KMgNa2P4RbZn3 (Cm) / r2SCAN / mean nearest-neighbour (NN) distance of potassium for a coordination number of 13: 3.597 Å / mean nearest-neighbour (NN) distance of rubidium for a coordination number of 13: 3.613 Å